{"compound": "L12 Al3Sc Σ5 (310)[001] symmetric tilt boundary with W replacing Al", "system": "areal solute density 0.95 atoms/nm²", "method": "r2SCAN meta-GGA", "shortest W–Al interatomic distance [angstrom]": 2.58, "shortest W–Sc interatomic distance [angstrom]": 3.06, "change in grain boundary normal expansion with respect to the clean boundary [angstrom]": -0.01}